Simulation summary

compound & symmetry & functional & average formation energy E_f for a vacancy set [eV] \\
\hline
YRuSi2 & P21/m & r²SCAN & 2.20 \\
FeB-type TiSi & - & r²SCAN & 2.34 \\
Fe7Co4Ga & P4/mmm & r²SCAN & 1.77 \\
BiSnLa & Cmcm, orthorhombic & r2SCAN+rVV10 & 1.71 \\
Ni6Gd3Si2 & Im-3m, cubic & r²SCAN & 1.59 \\
Al2Zr & Fd-3m, cubic & r²SCAN & 1.85 \\
Zr2Tc3Si4 & C2/c & r²SCAN & 1.71 \\
Mn5FeCo6 & Cmmm & r²SCAN & 2.28 \\
Ni9Mn2Li & P4/mmm, tetragonal & r²SCAN & 1.64 \\
AgYSb2 & P4/nmm, tetragonal & r²SCAN & 0.88 \\
Zn3CuSr3 & Imm2, orthorhombic & r²SCAN & 0.90 \\
L12 Ga3Sc & - & r²SCAN & 0.40 \\
Zn6Ba5 & Cmmm, orthorhombic & r²SCAN & 0.83 \\
Co4Ni3 & I4/mmm & r²SCAN & 1.63 \\
Bi2La2Ca & P4/mbm, tetragonal & r²SCAN & 1.67 \\
YOs2Si2 & I4/mmm & r²SCAN & 2.85 \\